amorphous In-Ga-Zn-O (In:Ga:Zn = 1:2:1), O atom (bonded to 1 In and 2 Ga; 2.45 Å from the defect) at an O vacancy (charge 0; the missing O was bonded to 1 In and 2 Ga; nearest metals Ga at 1.6 Å, In at 1.9 Å, Ga at 2.4 Å, Zn at 2.8 Å and In at 3.6 Å)
functional: LAK on r2SCAN geometries
remark: such values missed their lab check; a learned potential made the glass
oxygen-17 quadrupolar coupling C_Q: 6.03 MHz

Ti2AlC (P63/mmc, No. 194), interstitial He, energetically preferred site, He with 2 Ti and 3 Al neighbors
functional: r2SCAN
Bader charge on He: -0.15 e
helium atomic volume V from Bader partitioning: 5.8 Å³

the transition state of the gas-phase ligand exchange RuF5 + Al(C2H5)3 → Ru(C2H5)F4 + Al(C2H5)2F, quartet path
functional: ωB97X-D3(BJ)
remark: spin-contaminated
Al···F separation in the nascent bond: 1.78 Å
Mayer bond order of the incipient Al···F bond: 0.61

bare GaN(10-10) slab, etch step PF3(g) → F (on 1 Ga) + PF2 (on 1 Ga and 1 N), with the surface's Ga-N formed, and Ga-N parted (PF3 breaking its P-F bond), cell area 0.99 nm²
functional: r2SCAN+rVV10
remark: the adsorbed state is a chemically bound adduct; the path starts from an adduct
zero-point energy correction to the adsorption energy prior to reaction: 0.05 eV

Sr adatom on free-standing graphene with a F-passivated six-atom pore (one ring missing), one F on each of the 6 rim atoms
functional: HSE06+rVV10 on r2SCAN+rVV10 geometries
remark: the same calculation in r2SCAN+rVV10 missed its lab check; a lower state that displaces an atom of the sheet isn't counted
depth of the deepest binding site below the free-atom energy (positive if bound): 1.15 eV
ΔE at the most stable site, relative to an adatom on the defect-free sheet: -0.14 eV

diffusion of the pair of substitutional P and a vacancy on Si sites along the Σ5 (310)[001] symmetric tilt grain boundary in fluorite NiSi2
functional: r2SCAN
remark: not checked against measurements
ΔE_seg (reference: same defect in bulk NiSi2, negative = segregation favored): -0.75 eV

amorphous Ga-Zn-O with Ga:Zn = 1:1, O atom (bonded to 1 Ga and 2 Zn; 3.39 Å from the defect) at interstitial H (charge -1; as a hydroxyl; nearest metals Zn at 2.5 Å, Ga at 2.6 Å, Ga at 2.6 Å, Zn at 2.7 Å and Zn at 2.9 Å)
functional: LAK on r2SCAN geometries
remark: such values missed their lab check; a learned potential made the glass; metals trap two of the electrons
oxygen-17 quadrupolar coupling C_Q: 3.46 MHz

clean Ir(111) surface, band of the Hf-Cl stretch of Cl bonded to Hf and Ir (one mode per cell) at the reacting site after the step HfCl4 → HfCl3* + Cl*, 1.0 nm² surface cell
functional: rev-vdW-DF2
remark: not checked against measurements; the product may have lower forms
surface-normal component of the infrared intensity per cell: 0.6 km/mol

AlN in the flat-layer P6_3/mmc-type hexagonal structure (planarity imposed), with Mg on 8.33% and Ge on 8.33% of cation sites, fully relaxed, single Al40Mg4Ge4N48 SQS
functional: HSE06 on r2SCAN+rVV10 geometries
remark: not checked against measurements
VBO vs. wurtzite phase, anion-site alignment: 0.82 eV
conduction-band offset relative to the wurtzite phase, aligned at the anions: 0.14 eV

N(CH3)2-precovered (3.9 nm⁻²), Si-terminated TaSi2(10-12) with adsorbed SiH3N(CH3)2, supercell area of 1.53 nm²
functional: rev-vdW-DF2
remark: an adsorbed state may be short-lived; it may split as it lands
net Bader charge of the adsorbate: 0.00 e
ΔΦ_ads: 0.09 eV
upper end of the adsorbate's harmonic vibrational spectrum: 3009 cm^-1

α-Al2O3 (R-3c), Hf on Al's site next to a vacancy of Al, charge +2, spin 2, about C1 symmetry, nucleus: Hf with 6 O at 1.93 to 2.22 Å, part of the defect, 4.4 Å from the atom with the most spin
functional: r2SCAN on HSE06 geometries
remark: the ground state is unsure; the isotropic part lacks core polarization
isotropic component of the ¹⁷⁷Hf hyperfine tensor: -0.53 MHz
¹⁷⁷Hf anisotropic hyperfine parameter b (A∥ = a + 2b): 0.13 MHz

H-covered Si(100)-p(2×1) with all dimers doubly occupied (one H per dimer Si), N atom (in C2H6N; bonded to 2 C, and to Si of the surface) of the adsorbed product of the step Si-H* + HfCp(NMe2)3 → Si-NMe2* + HfH(C5H5)(NMe2)2, surface coverage 0.85 nm⁻²
functional: PBEsol ΔSCF on r2SCAN+rVV10 geometries
remark: not checked against measurements; the product may have lower forms
core-level N 1s binding-energy shift relative to N bonded to 2 C and Hf in gaseous HfCp(NMe2)3, a mean over 3 such atoms: -0.11 eV